Relaxed structures from a DFT study of C2H2 adsorbed on bare monoclinic ZrO2(-111)

They can include metastable forms and reference structures, such as a clean host or a free molecule. Learned potentials proposed many of the starting structures, and made any amorphous part.

A slab (C2H2O72Zr36), relaxed in r2SCAN+rVV10 with the first 36 atoms held:
112
Lattice="11.9703 0 0 -4.9808 11.1149 0 0 0 30" pbc="T T F"
O 8.003 3.232 5
O 2.352 6.937 5
O -3.298 10.642 5
O 10.682 0.442 5.446
O 5.032 4.147 5.446
O -0.619 7.852 5.446
O 4.436 0.532 5.537
O -1.214 4.237 5.537
O 5.106 7.942 5.537
O 8.232 0.659 5.926
Zr 9.528 2.347 5.899
O 2.582 4.364 5.926
Zr 3.877 6.052 5.899
O -3.069 8.069 5.926
Zr -1.773 9.757 5.899
O 1.8 2.027 6.142
O 8.12 5.732 6.142
O 2.47 9.437 6.142
Zr 3.832 2.599 6.155
Zr -1.819 6.304 6.155
Zr 4.501 10.009 6.155
Zr 6.307 0.128 6.431
Zr 0.589 0.353 6.428
Zr 0.657 3.833 6.431
Zr 6.909 4.058 6.428
Zr 6.976 7.538 6.431
Zr 1.258 7.763 6.428
O 5.876 2.143 6.948
O 0.226 5.848 6.948
O 6.546 9.553 6.948
O -0.562 2.257 7.149
O 5.758 5.962 7.149
O 0.108 9.667 7.149
O 8.593 3.098 7.498
O 2.943 6.803 7.498
O -2.708 10.508 7.498
O 3.77 2.953 8.141
O -1.889 6.638 8.131
O 4.44 10.35 8.146
O 6.694 0.207 8.518
O 1.035 3.89 8.511
O 7.356 7.629 8.505
O 0.248 0.306 8.733
O 6.563 4.005 8.734
O 0.914 7.72 8.731
Zr 5.534 2.073 9.053
Zr -0.09 5.771 9.059
Zr 6.202 9.47 9.052
O 4.259 0.472 9.224
O 4.919 7.883 9.239
Zr -0.286 2.281 9.299
O -1.381 4.17 9.291
Zr 6.053 5.999 9.285
Zr 0.397 9.694 9.292
Zr 8.61 3.599 9.504
Zr 2.952 7.284 9.546
Zr -2.679 11.002 9.488
O 9.718 1.716 9.557
O 4.111 5.426 9.601
O -1.574 9.151 9.561
Zr -2.852 7.543 9.745
Zr 8.447 0.117 9.768
Zr 2.801 3.865 9.765
O 1.788 1.886 10.088
O 8.108 5.59 10.065
O 2.453 9.284 10.096
O 1.661 5.674 10.249
O 7.296 1.975 10.307
O -4.005 9.392 10.3
O -1.076 6.755 10.609
O 4.57 2.952 10.671
O 5.263 10.393 10.679
O 6.096 6.526 11.299
O 0.4 10.135 11.333
O -0.311 2.558 11.377
O 8.921 3.625 11.648
O -2.411 11.057 11.635
O 3.208 7.319 11.718
O 8.114 0.033 11.87
O 2.45 3.722 11.858
O -3.172 7.457 11.857
Zr 1.525 1.755 12.266
Zr 7.673 2.038 12.389
O -0.041 5.139 12.425
Zr 7.735 5.556 12.383
Zr 2.105 9.193 12.389
Zr -3.614 9.473 12.387
O 6.567 3.856 12.644
Zr 2.006 5.694 12.551
Zr -1.137 6.963 12.602
Zr 4.518 3.302 12.657
Zr 5.195 10.71 12.664
O 0.271 0.189 12.815
Zr -1.279 3.581 12.815
O 0.865 7.507 12.784
O 6.431 8.955 12.848
O 5.768 1.518 12.911
Zr 5.123 7.244 12.885
Zr -0.502 10.919 12.937
O 4.081 5.322 13.153
O 9.553 1.668 13.298
O -1.757 9.098 13.273
O 3.301 1.711 13.353
O -2.346 5.435 13.375
O 3.994 9.162 13.357
O 6.677 6.393 13.802
O 1.024 10.053 13.822
O 0.459 2.845 13.879
C 1.662 4.8 14.647
C 1.064 3.627 14.873
H 2.098 5.212 15.561
H 0.987 3.131 15.842

A slab (C2H2O72Zr36), relaxed in r2SCAN+rVV10 with the first 36 atoms held:
112
Lattice="11.9703 0 0 -4.9808 11.1149 0 0 0 30" pbc="T T F"
O 8.003 3.232 5
O 2.352 6.937 5
O -3.298 10.642 5
O 10.682 0.442 5.446
O 5.032 4.147 5.446
O -0.619 7.852 5.446
O 4.436 0.532 5.537
O -1.214 4.237 5.537
O 5.106 7.942 5.537
O 8.232 0.659 5.926
Zr 9.528 2.347 5.899
O 2.582 4.364 5.926
Zr 3.877 6.052 5.899
O -3.069 8.069 5.926
Zr -1.773 9.757 5.899
O 1.8 2.027 6.142
O 8.12 5.732 6.142
O 2.47 9.437 6.142
Zr 3.832 2.599 6.155
Zr -1.819 6.304 6.155
Zr 4.501 10.009 6.155
Zr 6.307 0.128 6.431
Zr 0.589 0.353 6.428
Zr 0.657 3.833 6.431
Zr 6.909 4.058 6.428
Zr 6.976 7.538 6.431
Zr 1.258 7.763 6.428
O 5.876 2.143 6.948
O 0.226 5.848 6.948
O 6.546 9.553 6.948
O -0.562 2.257 7.149
O 5.758 5.962 7.149
O 0.108 9.667 7.149
O 8.593 3.098 7.498
O 2.943 6.803 7.498
O -2.708 10.508 7.498
O 3.778 2.96 8.136
O -1.882 6.664 8.143
O 4.445 10.38 8.129
O 6.689 0.218 8.509
O 1.048 3.916 8.509
O 7.368 7.62 8.513
O 0.238 0.304 8.741
O 6.572 4.023 8.735
O 0.91 7.717 8.737
Zr 5.54 2.069 9.043
Zr -0.108 5.773 9.032
Zr 6.222 9.476 9.053
O 4.253 0.474 9.22
O -1.397 4.172 9.18
O 4.916 7.88 9.168
Zr -0.273 2.283 9.295
Zr 6.041 6.005 9.287
Zr 0.387 9.71 9.306
Zr 8.627 3.623 9.512
Zr 2.967 7.328 9.511
Zr -2.692 10.995 9.532
O 9.751 1.719 9.633
O 4.094 5.434 9.62
O -1.557 9.12 9.594
Zr 8.444 0.123 9.738
Zr 2.798 3.836 9.747
Zr -2.863 7.561 9.79
O 1.8 1.878 10.082
O 8.1 5.612 10.106
O 2.431 9.312 10.078
O 7.3 1.993 10.282
O 1.649 5.694 10.289
O -4.01 9.393 10.293
O 5.167 10.288 10.649
O 4.58 2.965 10.654
O -1.086 6.615 10.659
O -0.21 2.86 11.298
O 6.085 6.577 11.307
O 0.39 10.194 11.343
O 8.929 3.637 11.64
O 3.268 7.357 11.642
O -2.322 10.995 11.676
O 2.479 3.775 11.846
O 8.098 0.074 11.854
O -3.13 7.529 11.919
O 0.146 0.215 12.341
Zr 7.702 2.094 12.347
Zr 1.46 1.825 12.373
Zr 7.766 5.591 12.381
Zr 2.078 5.777 12.359
Zr 2.063 9.272 12.393
Zr -3.664 9.556 12.503
Zr 4.53 3.368 12.62
O 6.572 3.912 12.648
Zr -1.062 6.859 12.629
Zr 5.144 10.736 12.61
O 0.927 7.545 12.704
O 5.773 1.581 12.865
Zr -1.177 3.497 12.902
O 0.158 5.183 12.9
Zr 5.129 7.3 12.9
Zr -0.509 11.094 12.947
O 6.409 9.02 12.952
O 9.559 1.665 13.264
O 3.349 1.854 13.335
O 3.937 5.401 13.264
O 3.953 9.173 13.347
O -2.319 5.395 13.362
O -1.539 8.819 13.449
O 0.336 2.578 13.806
O 6.669 6.417 13.8
O 0.996 10.129 13.829
C -2.763 10.436 14.507
C -1.856 9.455 14.637
H -3.031 11.012 15.389
H -1.313 9.083 15.509

A slab (C2H2O72Zr36), relaxed in r2SCAN+rVV10 with the first 36 atoms held:
112
Lattice="11.9703 0 0 -4.9808 11.1149 0 0 0 30" pbc="T T F"
O 8.003 3.232 5
O 2.352 6.937 5
O -3.298 10.642 5
O 10.682 0.442 5.446
O 5.032 4.147 5.446
O -0.619 7.852 5.446
O 4.436 0.532 5.537
O -1.214 4.237 5.537
O 5.106 7.942 5.537
O 8.232 0.659 5.926
Zr 9.528 2.347 5.899
O 2.582 4.364 5.926
Zr 3.877 6.052 5.899
O -3.069 8.069 5.926
Zr -1.773 9.757 5.899
O 1.8 2.027 6.142
O 8.12 5.732 6.142
O 2.47 9.437 6.142
Zr 3.832 2.599 6.155
Zr -1.819 6.304 6.155
Zr 4.501 10.009 6.155
Zr 6.307 0.128 6.431
Zr 0.589 0.353 6.428
Zr 0.657 3.833 6.431
Zr 6.909 4.058 6.428
Zr 6.976 7.538 6.431
Zr 1.258 7.763 6.428
O 5.876 2.143 6.948
O 0.226 5.848 6.948
O 6.546 9.553 6.948
O -0.562 2.257 7.149
O 5.758 5.962 7.149
O 0.108 9.667 7.149
O 8.593 3.098 7.498
O 2.943 6.803 7.498
O -2.708 10.508 7.498
O 3.784 2.981 8.135
O -1.875 6.672 8.149
O 4.455 10.406 8.119
O 6.693 0.225 8.507
O 1.045 3.927 8.513
O 7.372 7.62 8.511
O 0.241 0.312 8.724
O 6.572 4.025 8.73
O 0.911 7.716 8.741
Zr 5.539 2.073 9.045
Zr -0.117 5.784 9.051
O 4.912 7.877 9.13
Zr 6.223 9.476 9.054
O 4.249 0.479 9.178
O -1.402 4.173 9.177
Zr -0.276 2.288 9.312
Zr 6.046 6.013 9.282
Zr 0.392 9.715 9.293
Zr 8.62 3.631 9.504
Zr 2.972 7.328 9.513
Zr -2.694 10.996 9.494
O 4.099 5.441 9.631
O -1.542 9.134 9.611
Zr 8.447 0.126 9.732
O 9.763 1.726 9.67
Zr 2.803 3.857 9.746
Zr -2.859 7.563 9.796
O 1.811 1.899 10.044
O 8.099 5.613 10.096
O 2.44 9.314 10.062
O 7.307 2.011 10.289
O 1.646 5.689 10.304
O -3.983 9.392 10.272
O 5.107 10.217 10.616
O 4.572 2.948 10.659
O -1.088 6.633 10.702
O -0.159 2.977 11.322
O 6.091 6.627 11.284
O 0.46 10.283 11.31
O 8.98 3.678 11.646
O 3.26 7.365 11.649
O -2.312 11.087 11.62
O 8.15 0.1 11.858
O 0.098 0.313 11.885
O 2.472 3.745 11.859
O -3.171 7.542 11.908
Zr 1.573 1.738 12.225
Zr 7.704 2.097 12.358
Zr 7.76 5.639 12.376
Zr 2.036 5.764 12.379
Zr 2.14 9.269 12.36
Zr -3.613 9.628 12.466
Zr 4.553 3.349 12.629
O 6.58 3.938 12.564
O 0.905 7.577 12.628
Zr 5.23 10.784 12.555
Zr -1.124 7.06 12.672
Zr -1.24 3.594 12.831
Zr 5.129 7.344 12.876
O 6.448 9.073 12.879
Zr -0.47 10.974 12.936
O 5.836 1.596 12.957
O 0.166 5.19 13.044
O 3.925 5.395 13.24
O -1.634 9.096 13.237
O 9.61 1.74 13.255
O 3.393 1.787 13.299
O -2.322 5.473 13.339
O 4.005 9.192 13.319
O 6.649 6.446 13.791
O 1.067 10.085 13.806
O 0.318 2.325 13.875
C 1.099 0.089 14.335
C 0.512 1.249 14.719
H -3.69 10.591 15.225
H 0.24 1.491 15.748

A slab (C2H2O72Zr36), relaxed in r2SCAN+rVV10 with the first 36 atoms held:
112
Lattice="11.9703 0 0 -4.9808 11.1149 0 0 0 30" pbc="T T F"
O 8.003 3.232 5
O 2.352 6.937 5
O -3.298 10.642 5
O 10.682 0.442 5.446
O 5.032 4.147 5.446
O -0.619 7.852 5.446
O 4.436 0.532 5.537
O -1.214 4.237 5.537
O 5.106 7.942 5.537
O 8.232 0.659 5.926
Zr 9.528 2.347 5.899
O 2.582 4.364 5.926
Zr 3.877 6.052 5.899
O -3.069 8.069 5.926
Zr -1.773 9.757 5.899
O 1.8 2.027 6.142
O 8.12 5.732 6.142
O 2.47 9.437 6.142
Zr 3.832 2.599 6.155
Zr -1.819 6.304 6.155
Zr 4.501 10.009 6.155
Zr 6.307 0.128 6.431
Zr 0.589 0.353 6.428
Zr 0.657 3.833 6.431
Zr 6.909 4.058 6.428
Zr 6.976 7.538 6.431
Zr 1.258 7.763 6.428
O 5.876 2.143 6.948
O 0.226 5.848 6.948
O 6.546 9.553 6.948
O -0.562 2.257 7.149
O 5.758 5.962 7.149
O 0.108 9.667 7.149
O 8.593 3.098 7.498
O 2.943 6.803 7.498
O -2.708 10.508 7.498
O 3.785 2.974 8.131
O -1.89 6.67 8.145
O 4.443 10.36 8.136
O 6.69 0.21 8.506
O 1.042 3.918 8.509
O 7.377 7.625 8.522
O 0.237 0.291 8.75
O 6.579 4.029 8.747
O 0.911 7.719 8.732
Zr 5.541 2.071 9.042
Zr -0.126 5.784 9.056
Zr 6.219 9.466 9.052
O 4.247 0.483 9.197
O -1.402 4.166 9.185
O 4.915 7.881 9.176
Zr -0.279 2.286 9.282
Zr 6.054 6.014 9.294
Zr 0.386 9.704 9.291
Zr 8.624 3.615 9.519
Zr 2.965 7.322 9.512
Zr -2.687 11.01 9.519
O 9.738 1.707 9.601
O 4.106 5.434 9.628
O -1.565 9.14 9.591
Zr 8.443 0.117 9.744
Zr 2.798 3.842 9.733
Zr -2.812 7.537 9.827
O 1.791 1.894 10.051
O 8.108 5.619 10.144
O 2.424 9.303 10.087
O 7.284 1.969 10.284
O 1.654 5.692 10.286
O -4.016 9.373 10.335
O 4.568 2.942 10.662
O -1.089 6.622 10.659
O 5.19 10.307 10.669
O -0.237 2.802 11.298
O 6.098 6.604 11.311
O 0.375 10.216 11.319
O 8.924 3.572 11.613
O 3.267 7.346 11.646
O -2.38 11.049 11.649
O 2.472 3.771 11.833
O 8.083 0.061 11.859
O -3.037 7.565 12.019
Zr 1.453 1.844 12.344
Zr 7.687 2.079 12.349
Zr 7.755 5.579 12.404
Zr 2.063 5.767 12.358
Zr 2.033 9.251 12.387
Zr -3.713 9.542 12.431
O 0.152 0.2 12.507
Zr 4.516 3.37 12.626
O 6.559 3.92 12.599
Zr 5.116 10.715 12.639
O 0.905 7.525 12.668
Zr -1.059 6.748 12.786
Zr 4.467 0.007 12.905
O 5.774 1.615 12.933
Zr -1.204 3.427 12.921
O 0.171 5.116 12.928
Zr 5.112 7.284 12.904
O 6.386 8.994 12.963
O 9.538 1.637 13.291
O 3.322 1.844 13.335
O 3.925 5.386 13.261
O 9.619 5.24 13.354
O 3.922 9.164 13.354
O 0.347 2.563 13.806
O 6.643 6.39 13.807
O -2.127 9.911 13.842
O 0.928 10.097 13.796
C -1.541 7.805 14.757
C -1.989 9.04 14.932
H -1.497 7.225 15.684
H -2.282 9.52 15.865
